Calculated properties

## reaction HfH(cyclo[CCHCHCHCH])Cl* → HfHCl* + cyclo[CCHCHCHCH]* on Hf/N-terminated HfN(100)
RPBE//rev-vdW-DF2 results
remark: DFT didn't follow the whole path
activation barrier relative to the adsorbed reactant: 2.48 eV

## splitting of surface-bound SiCl₂CH₃ into surface-bound SiClCH₃ and one chlorine adatom on the molybdenum/silicon-terminated (110) face of tetragonal MoSi₂
RPBE//rev-vdW-DF2 results
remark: the top lies below the separated reactants or products
activation barrier relative to the adsorbed reactant: -0.05 eV

## the reaction Ru(chd)(CO)3* → Ru(CO)3* + chd* on Ru(10-15) precovered with 5.9 O per nm², 1.69 nm² cell, chd: 1,3-cyclohexadiene
optB88-vdW//rev-vdW-DF2 results
remark: the same calculation in rev-vdW-DF2 missed its lab check on clean surfaces' barriers; a ligand is bound by another atom than usual; the layer rearranges into a higher form than its reference, and a lower one may exist; an adsorbed state may be short-lived; the barrier may be far too high, as the path may not begin at the reactant's lowest pose; the search may have missed a lower arrangement of the layer; DFT didn't follow the whole path
activation barrier relative to the adsorbed reactant: 1.52 eV

## the reaction Ru(chd)(CO)3* → Ru(chd)(CO)2* + CO* on Al-terminated RuAl(100) precovered with 1.9 CH3CH(CH2)CH3 per nm², 1.61 nm² cell, chd: 1,3-cyclohexadiene
RPBE//rev-vdW-DF2 results
remark: DFT didn't follow the whole path; the reactant is unbound in this method, so this means little
activation barrier relative to the adsorbed reactant: 0.73 eV